Simulation summary

[ωB97M-V//ωB97X-D3(BJ)] loss of neutral OH from TaCl3(OH)⁻ to form TaCl3⁻ in the gas phase (remark: not checked against measurements; spin-contaminated; a ground state's spin is unsure): dissociation energy at 0 K = 5.20 eV
[optB88-vdW//rev-vdW-DF2] the reaction CH3N(CH3)CH2CHN(CH2)CH3* → CH3N(CH3)CH2CN(CH2)CH3* + H* on Si-terminated NiSi2(111) (remark: the same calculation in rev-vdW-DF2 missed its lab check): forward barrier E_a,fwd, referenced to the adsorbed reactant = 1.15 eV
[DFT (PBEsol)] dimerized Si(100) slab (2×1 reconstruction, one terminal H per dimer atom), band of the symmetric B-Cl stretch of Cl bonded to B (mixed with the motion of the slab's own bonds; Si-B stretch of B bonded to two Cl and Si; one mode per cell) at the reacting site after the step Si-H* + BCl3 → Si-BCl2* + HCl, 1.2 nm² surface cell (remark: the product may have lower forms): average length of the stretching bonds = 1.748 Å
[CCSD(T)//PBE0-D3(BJ)] the gas-phase reaction TaEtCl4 → TaHCl4 + C2H4 (remark: not checked against measurements; the saddle lies below the separated products): one-step enthalpy of the transition state relative to the reactants at 298 K = 102.6 kJ mol⁻¹